Ga4NiRuY2 [Amm2], neutral interstitial H atom, 32-site supercell
functional: optPBE-vdW
D(E) averaged from about 0.4 eV below to about 0.4 eV above EF: 0.581 states/eV per atom

TiMnAgS4 [Imma], In on the Ti site, 1/4 substitution
functional: HSE12
D(E) averaged from about 0.4 eV below to about 0.4 eV above EF: 0.168 states/eV per atom
spin polarization near the Fermi level: -37.26 %
total spin magnetic moment of the cell: 0.950 μB
maximum local spin moment: 4.042 μB

GaAlAu6Sr4 [Fmm2]
functional: BEEF-vdW
D(E) averaged from about 0.4 eV below to about 0.4 eV above EF: 0.529 states/eV per atom

Al4CuTi [I4/mmm], Li on the Cu site, 1/4 substitution
functional: DFT (PBEsol)
D(E) averaged from about 0.4 eV below to about 0.4 eV above EF: 0.846 states/eV per atom

Ta2WMoN4 [P2/m], neutral Mo vacancy, 32-atom cell
functional: HSE06 hybrid DFT
D(E) averaged from about 0.4 eV below to about 0.4 eV above EF: 0.260 states/eV per atom

Ga2Zn3Ge3N8 [Cmm2], Bi on the Ge site (site 2 of 2), 1/6 substitution
functional: HSE06 hybrid DFT
D(E) averaged from about 0.4 eV below to about 0.4 eV above EF: 0.053 states/eV per atom

Sc2Pt10SbAs [I4/mmm]
functional: LDA (VWN)
remark: doubtful: the average over energy may be far from the value at the Fermi level itself, and can even change the other way
D(E) averaged from about 0.4 eV below to about 0.4 eV above EF: 0.240 states/eV per atom

NiLaCa2Sr [P4/mmm], neutral vacancy on the Ni sublattice, 30-site supercell
functional: HSE06 hybrid DFT
D(E) averaged from about 0.4 eV below to about 0.4 eV above EF: 0.737 states/eV per atom

Ge5Te6 [C2/m]
functional: TM
D(E) averaged from about 0.4 eV below to about 0.4 eV above EF: 0.469 states/eV per atom

W5Nb11 [Pm-3m], neutral vacancy on the W sublattice (site 2 of 3), 32-site supercell
functional: DFT (PBEsol)
D(E) averaged from about 0.4 eV below to about 0.4 eV above EF: 1.026 states/eV per atom

Mo2W3TaN6 [P3m1], Cr on the Mo site (site 1 of 2), 25% Cr-doped
functional: r2SCAN meta-GGA
D(E) averaged from about 0.4 eV below to about 0.4 eV above EF: 0.585 states/eV per atom
spin polarization near the Fermi level: 2.72 %
total spin magnetic moment of the cell: 2.333 μB
maximum local spin moment: 2.222 μB

Al3ZnAu4Sr2 [P-4m2]
functional: AM05
D(E) averaged from about 0.4 eV below to about 0.4 eV above EF: 0.498 states/eV per atom

Ba3NaN [P63/mmc]
functional: r2SCAN meta-GGA
D(E) averaged from about 0.4 eV below to about 0.4 eV above EF: 0.719 states/eV per atom

ReVMo2S8 [Cm]
functional: TASK
D(E) averaged from about 0.4 eV below to about 0.4 eV above EF: 0.361 states/eV per atom

BiSn3Sc2 [I41/amd], Ge on the Sn site (next to 2 Bi, 6 Sc and 4 Sn), 1/12 substitution
functional: r²SCAN+rVV10+SOC
D(E) averaged from about 0.4 eV below to about 0.4 eV above EF: 0.419 states/eV per atom

Ta2HfV2C5 [R3m], neutral vacancy on the Hf sublattice, 40-site supercell
functional: r²SCAN-L
D(E) averaged from about 0.4 eV below to about 0.4 eV above EF: 0.340 states/eV per atom